1. AlN, Si–Ge complex (Si_Al–Ge_Al), charge 0: r2SCAN (remark: such values missed their lab check) N 1s XPS binding energy shift from the pristine host (initial-state approximation, one atom 1.6 Å away from the defect center) -0.69 eV, N 1s XPS binding energy shift from the pristine host (initial-state approximation, one atom 2.2 Å away from the defect center) 0.23 eV, initial-state N 1s core-level binding-energy shift relative to the perfect crystal, averaged over 2 atoms 2.3 Å from the defect center 0.90 eV, initial-state N 1s core-level binding-energy shift relative to the perfect crystal, averaged over 2 atoms 3.2 Å from the defect center 0.00 eV, N 1s XPS binding energy shift from the pristine host (initial-state approximation, one atom 3.3 Å away from the defect center) 0.13 eV, initial-state N 1s core-level binding-energy shift relative to the perfect crystal, averaged over 2 atoms 4.0 Å from the defect center -0.47 eV